{"formula": "B3 AlAs", "case": "Li(Al) defect, in the growth that favours it most, with chemical potentials relative to the elements of -1.14 eV for Li and -1.23 eV for Al", "xc": "r2SCAN with HSE06 band edges + a polaron self-interaction correction", "remark": "not checked against measurements", "defect formation energy ΔHD,q (q = -1, EF = EV) [eV]": 2.55}
{"formula": "amorphous Al2O3 with 7.2 OH per nm²", "case": "reaction HfCp2Me2 → Hf(C5H5)2Me* + Me* (HfCp2Me2 = bis(cyclopentadienyl)dimethylhafnium), 1.11 nm² cell", "xc": "r2SCAN+rVV10", "remark": "this method missed its lab check on barriers; one patch of a glass that a learned potential made; other bonds change too; the slab has a lower form", "transition-state energy relative to the separated reactants [eV]": 0.15}